DFT results

| compound | system | theory | v_L along c at constant D [km s⁻¹] |
|---|---|---|---|
| wurtzite AlN alloyed with Ga and La at 8.33% and 8.33% of the cation sites, respectively | cell and ions relaxed to zero stress, single Al40Ga4La4N48 SQS cell | DFT (LDA) | 9.26 |
| wurtzite-structure AlN with 4.17% of its cation sites occupied by Lu | cell and ions relaxed to zero stress, single Al46Lu2N48 SQS cell | DFT-HSE06 | 10.19 |